First-principles data

DD-r2SCAN + one-dimensional multiphonon theory with HSE06 coupling run on bixbyite In2O3 (Ia-3), Li on In's site, on the In site with 6 O neighbours at a mean 2.19 Å, net spin 1 μB at charge -1 and 0 μB at charge -2 (remark: one charge is never the lowest (negative U); the host also self-traps holes; from an extrapolated curve; near or past the s-wave limit, so it only shows fast capture; such values missed their lab check badly, and real capture can be far faster) finished: σp (direct multiphonon, 300 K, q = -2) = 1.5e-15 cm²
RPBE-D3//r2SCAN+rVV10 run on C2H4 adsorbed on Si(110), with one H on each top Si atom, coverage 0.80 per nm², intact (remark: not checked against measurements; at best metastable, as a reacted form is lower in r2SCAN+rVV10) finished: adsorption energy, defined as E(adsorbate/surface) − E(surface) − E(free adsorbate) = -0.17 eV
ωB97M-V//ωB97X-D3(BJ) run on gaseous Co(OH), name: hydroxocobalt (remark: spin-contaminated; not a one-electron transition, so may not be a spectrum's first strong band) finished: cation relaxation energy (E_relaxed − E_neutral geometry) = -0.08 eV
B2GP-PLYP-D3(BJ)//ωB97X-D3(BJ) run on gas-phase dissociative ionization e⁻ + SiMe3(StBu) → SiMe2(StBu)⁺ + CH3 + 2 e⁻ (remark: not checked against measurements) finished: thermochemical onset at 0 K = 9.51 eV